Simulation summary

[r²SCAN+rVV10 shifted to the HSE06 gap] KSnBr2F [P2_1/m, #11]: refractive index at 589 nm (at 38° from c) = 1.91, refractive index at 589 nm (at 19° from a) = 2.17, refractive index at 589 nm (along b) = 2.29
[r²SCAN] Sc3TiIn4 [P4/mmm, #123]: plasma frequency = 3.69 eV, rms Fermi velocity = 4.97 ×10⁵ m/s, resistivity times mean free path = 20.1 ×10⁻¹⁶ Ω m², lowest plasma frequency = 2.27 eV, highest plasma frequency = 4.23 eV, resistivity times mean free path along best axis = 15.6 ×10⁻¹⁶ Ω m²